At the rev-vdW-DF2//r2SCAN+rVV10 level, the reaction AlI* + F* + SiI4(g) → AlI2* + SiFI3(g) at a top Al atom (originally bonded to 5 F) on fivefold-coordinated site on the α-AlF3 (01-12) surface (cell area 1.92 nm²) (remark: not checked against measurements; a state may be metastable) shows a reaction energy for uptake of the ligand of 0.74 eV.

At the HSE06-D3(BJ)//r2SCAN+rVV10 level, the reaction HfCl3* + F* + HCl(g) → HfCl4* + HF(g) at a top Hf atom (originally bonded to 5 F and 1 O) on amorphous HfO2 with 6.7 F per nm² (1.19 nm² cell) (remark: not checked against measurements; a state may be metastable; one patch of a glass that a learned potential made; the surface is metastable, as it has a lower form) shows a reaction energy for uptake of the ligand of 0.06 eV.